compound; symmetry; method; density of states within about 0.4 eV of the Fermi level [states/eV per atom]
orthorhombic Pd4Si; Cmmm, #65; DFT-LDA; 0.486